DFT results

We ran band alignment (HSE06, as a correction to r²SCAN+rVV10) on a (1 1 0)-oriented Ga2MgN4Si surface (Pmn2_1, no. 31) (against: InP) (remark: about 0.6 eV less on a face of like energy) and found that its barrier for electrons from InP by HSE06 at the most stable face is 2.47 eV.
We ran band alignment (HSE06, as a correction to r²SCAN+U+rVV10) on a (0 1 0)-oriented NiO6Sr2U surface (P2_1/c, no. 14) (remark: about 1.9 eV more on a face of like energy) and found that its barrier for electrons from InP by HSE06 at the most stable face is 0.73 eV.